First-principles data

r²SCAN+rVV10 run on ZrSnTe₃ (Pnma) finished: n-type DOS effective mass = 2.0 m₀, N_c at 300 K = 7.3e+19 cm^-3, spacing of the two lowest CBs = 0.00 eV, effective mass of holes = 0.87 m₀, m*_DOS,h = 2.2 m₀, hole effective density of states (Nv) at 300 K = 8.1e+19 cm^-3
r²SCAN+U run on CoHfF₆ (R3̄) finished: n-type DOS effective mass = 23 m₀, N_c at 300 K = 2.8e+21 cm^-3, splitting between the lowest CB and the next like-spin CB = 1.04 eV, m*_DOS,h = 30 m₀, hole effective density of states (Nv) at 300 K = 4.1e+21 cm^-3, spacing between the uppermost valence band and the next one of like spin = 0.00 eV
r²SCAN+rVV10 run on TcSbO2F8 (P21/c) finished: n-type DOS effective mass = 24 m₀, N_c at 300 K = 2.9e+21 cm^-3, spacing of the two lowest CBs = 0.00 eV, m*_DOS,h = 25 m₀, hole effective density of states (Nv) at 300 K = 3.1e+21 cm^-3, energy spacing of the two uppermost valence bands = 0.00 eV
r2SCAN run on SrPb₂NpO₈ (Cmmm) finished: n-type DOS effective mass = 1.4 m₀, N_c at 300 K = 4.1e+19 cm^-3, splitting between the lowest CB and the next like-spin CB = 0.22 eV, m*_DOS,h = 30 m₀, hole effective density of states (Nv) at 300 K = 4.2e+21 cm^-3, spacing between the uppermost valence band and the next one of like spin = 0.36 eV
r2SCAN run on Na₂CaZn₂S₄ (C2/m) finished: n-type DOS effective mass = 0.29 m₀, N_c at 300 K = 4e+18 cm^-3, spacing of the two lowest CBs = 0.51 eV, effective mass of holes = 0.96 m₀, m*_DOS,h = 3.2 m₀, hole effective density of states (Nv) at 300 K = 1.4e+20 cm^-3
r2SCAN run on magnesium aluminate (MgAl₂O₄) (P3m1) finished: n-type DOS effective mass = 0.42 m₀, N_c at 300 K = 6.7e+18 cm^-3, spacing of the two lowest CBs = 1.02 eV, effective mass of holes = 7.1 m₀, m*_DOS,h = 14 m₀, hole effective density of states (Nv) at 300 K = 1.3e+21 cm^-3
r2SCAN run on Ba₇Ta₃O₁₅ (P1) finished: n-type DOS effective mass = 5.9 m₀, N_c at 300 K = 3.6e+20 cm^-3, splitting between the lowest CB and the next like-spin CB = 0.05 eV, energy of the opposite-spin conduction band minimum above the CBM = 3.59 eV, effective mass of holes = 12 m₀, m*_DOS,h = 9.6 m₀
r²SCAN+rVV10 run on C₂₀H₂₂B₂N₂O₁₄ (P1̄) finished: n-type DOS effective mass = 6.0 m₀, N_c at 300 K = 3.7e+20 cm^-3, spacing of the two lowest CBs = 0.54 eV, effective mass of holes = 3.4 m₀, m*_DOS,h = 5.4 m₀, hole effective density of states (Nv) at 300 K = 3.2e+20 cm^-3
r2SCAN run on HgGeTeO₆ (P312) finished: n-type DOS effective mass = 0.23 m₀, N_c at 300 K = 2.7e+18 cm^-3, spacing of the two lowest CBs = 4.12 eV, effective mass of holes = 1.2 m₀, m*_DOS,h = 2.6 m₀, hole effective density of states (Nv) at 300 K = 1.1e+20 cm^-3
r²SCAN+rVV10 run on Na₂BiInBr₆ (R3) finished: n-type DOS effective mass = 6.6 m₀, N_c at 300 K = 4.2e+20 cm^-3, spacing of the two lowest CBs = 0.00 eV, effective mass of holes = 1.2 m₀, m*_DOS,h = 1.1 m₀, hole effective density of states (Nv) at 300 K = 2.9e+19 cm^-3
r2SCAN run on K3Mg2US6 (C2/m) finished: n-type DOS effective mass = 8.6 m₀, N_c at 300 K = 6.3e+20 cm^-3, splitting between the lowest CB and the next like-spin CB = 0.00 eV, energy of the opposite-spin conduction band minimum above the CBM = 0.35 eV, m*_DOS,h = 25 m₀, hole effective density of states (Nv) at 300 K = 3.1e+21 cm^-3
r2SCAN run on SrTe2F11 (Ibam) finished: n-type DOS effective mass = 18 m₀, N_c at 300 K = 1.8e+21 cm^-3, splitting between the lowest CB and the next like-spin CB = 0.00 eV, effective mass of holes = 5.3 m₀, m*_DOS,h = 5.2 m₀, hole effective density of states (Nv) at 300 K = 2.9e+20 cm^-3
r2SCAN run on Sn4GeS5 (I4) finished: n-type DOS effective mass = 1.9 m₀, N_c at 300 K = 6.8e+19 cm^-3, spacing of the two lowest CBs = 0.40 eV, effective mass of holes = 0.34 m₀, m*_DOS,h = 1.2 m₀, hole effective density of states (Nv) at 300 K = 3.5e+19 cm^-3
r²SCAN+U run on Ca₂CrTaO₆ (C2/m) finished: n-type DOS effective mass = 0.96 m₀, N_c at 300 K = 2.4e+19 cm^-3, splitting between the lowest CB and the next like-spin CB = 0.13 eV, effective mass of holes = 4.3 m₀, m*_DOS,h = 6.2 m₀, hole effective density of states (Nv) at 300 K = 3.9e+20 cm^-3
r2SCAN run on Fr₂HgF₄ (I4/mmm) finished: n-type DOS effective mass = 0.52 m₀, N_c at 300 K = 9.5e+18 cm^-3, spacing of the two lowest CBs = 3.47 eV, effective mass of holes = 1.6 m₀, m*_DOS,h = 4.0 m₀, hole effective density of states (Nv) at 300 K = 2e+20 cm^-3
r²SCAN+rVV10 run on K₃NbTe₄ (I4̄3m) finished: n-type DOS effective mass = 1.5 m₀, N_c at 300 K = 4.4e+19 cm^-3, spacing of the two lowest CBs = 0.00 eV, effective mass of holes = 0.80 m₀, m*_DOS,h = 1.7 m₀, hole effective density of states (Nv) at 300 K = 5.4e+19 cm^-3
r2SCAN run on Mg2PaNpO8 (Cmmm) finished: n-type DOS effective mass = 23 m₀, N_c at 300 K = 2.8e+21 cm^-3, spacing of the two lowest CBs = 0.54 eV, effective mass of holes = 1.5 m₀, m*_DOS,h = 6.4 m₀, hole effective density of states (Nv) at 300 K = 4e+20 cm^-3
r²SCAN+rVV10 run on FrRb₃I₄ (Cmmm) finished: n-type DOS effective mass = 0.34 m₀, N_c at 300 K = 4.9e+18 cm^-3, spacing of the two lowest CBs = 0.62 eV, effective mass of holes = 2.6 m₀, m*_DOS,h = 4.5 m₀, hole effective density of states (Nv) at 300 K = 2.4e+20 cm^-3
r²SCAN+rVV10 run on cesium copper tribromide (CsCuBr₃) (C222₁) finished: n-type DOS effective mass = 6.1 m₀, N_c at 300 K = 3.7e+20 cm^-3, splitting between the lowest CB and the next like-spin CB = 0.00 eV, effective mass of holes = 2.2 m₀, m*_DOS,h = 2.3 m₀, hole effective density of states (Nv) at 300 K = 8.7e+19 cm^-3
r²SCAN+U run on RbCeZn₂Br₈ (R3̄) finished: n-type DOS effective mass = 25 m₀, N_c at 300 K = 3.2e+21 cm^-3, splitting between the lowest CB and the next like-spin CB = 0.00 eV, energy of the opposite-spin conduction band minimum above the CBM = 0.85 eV, m*_DOS,h = 21 m₀, hole effective density of states (Nv) at 300 K = 2.3e+21 cm^-3
r²SCAN+rVV10 run on Cs₃RbAg₂P₂ (Pm) finished: n-type DOS effective mass = 0.46 m₀, N_c at 300 K = 7.9e+18 cm^-3, spacing of the two lowest CBs = 0.57 eV, effective mass of holes = 1.8 m₀, m*_DOS,h = 1.7 m₀, hole effective density of states (Nv) at 300 K = 5.7e+19 cm^-3
r2SCAN run on SrMnPF (P4/nmm) finished: n-type DOS effective mass = 6.9 m₀, N_c at 300 K = 4.5e+20 cm^-3, splitting between the lowest CB and the next like-spin CB = 0.00 eV, effective mass of holes = 0.76 m₀, m*_DOS,h = 3.4 m₀, hole effective density of states (Nv) at 300 K = 1.6e+20 cm^-3
r²SCAN+rVV10 run on C₁₃H₄F₅N (P1̄) finished: n-type DOS effective mass = 4.4 m₀, N_c at 300 K = 2.3e+20 cm^-3, spacing of the two lowest CBs = 0.34 eV, effective mass of holes = 5.6 m₀, m*_DOS,h = 6.2 m₀, hole effective density of states (Nv) at 300 K = 3.9e+20 cm^-3
r²SCAN+U run on VSi₂O₆ (C2/c) finished: n-type DOS effective mass = 9.1 m₀, N_c at 300 K = 6.9e+20 cm^-3, splitting between the lowest CB and the next like-spin CB = 0.00 eV, energy of the opposite-spin conduction band minimum above the CBM = 0.82 eV, effective mass of holes = 9.3 m₀, m*_DOS,h = 9.4 m₀
r2SCAN run on KCu₂AsS₃ (P1̄) finished: n-type DOS effective mass = 3.8 m₀, N_c at 300 K = 1.8e+20 cm^-3, spacing of the two lowest CBs = 0.01 eV, effective mass of holes = 1.3 m₀, m*_DOS,h = 1.7 m₀, hole effective density of states (Nv) at 300 K = 5.3e+19 cm^-3
r2SCAN run on KTl2Sc3F12 (R-3m) finished: n-type DOS effective mass = 17 m₀, N_c at 300 K = 1.7e+21 cm^-3, spacing of the two lowest CBs = 0.00 eV, effective mass of holes = 2.6 m₀, m*_DOS,h = 3.5 m₀, hole effective density of states (Nv) at 300 K = 1.6e+20 cm^-3
r2SCAN run on KH4F5 (I41/a) finished: n-type DOS effective mass = 0.64 m₀, N_c at 300 K = 1.3e+19 cm^-3, spacing of the two lowest CBs = 2.84 eV, effective mass of holes = 31 m₀, m*_DOS,h = 31 m₀, hole effective density of states (Nv) at 300 K = 4.4e+21 cm^-3
r2SCAN run on Tl₂BeSnF₆ (P1) finished: n-type DOS effective mass = 1.9 m₀, N_c at 300 K = 6.7e+19 cm^-3, spacing of the two lowest CBs = 0.73 eV, effective mass of holes = 2.1 m₀, m*_DOS,h = 3.7 m₀, hole effective density of states (Nv) at 300 K = 1.8e+20 cm^-3
r2SCAN run on CsGa(SO4)2 (P-3) finished: n-type DOS effective mass = 0.64 m₀, N_c at 300 K = 1.3e+19 cm^-3, spacing of the two lowest CBs = 1.94 eV, effective mass of holes = 4.6 m₀, m*_DOS,h = 6.9 m₀, hole effective density of states (Nv) at 300 K = 4.6e+20 cm^-3
r²SCAN+rVV10 run on C₁₄H₁₇N₅OS₂Zn (P1̄) finished: n-type DOS effective mass = 18 m₀, N_c at 300 K = 1.9e+21 cm^-3, spacing of the two lowest CBs = 0.01 eV, effective mass of holes = 14 m₀, m*_DOS,h = 11 m₀, hole effective density of states (Nv) at 300 K = 8.6e+20 cm^-3
r2SCAN run on K₂LaNb₆Cl₁₈ (R3̄) finished: n-type DOS effective mass = 15 m₀, N_c at 300 K = 1.4e+21 cm^-3, splitting between the lowest CB and the next like-spin CB = 0.00 eV, energy of the opposite-spin conduction band minimum above the CBM = 0.03 eV, effective mass of holes = 28 m₀, m*_DOS,h = 9.8 m₀
r²SCAN+rVV10 run on LaPmBr₅ (P2₁/m) finished: n-type DOS effective mass = 2.9 m₀, N_c at 300 K = 1.2e+20 cm^-3, splitting between the lowest CB and the next like-spin CB = 0.01 eV, effective mass of holes = 11 m₀, m*_DOS,h = 9.5 m₀, hole effective density of states (Nv) at 300 K = 7.3e+20 cm^-3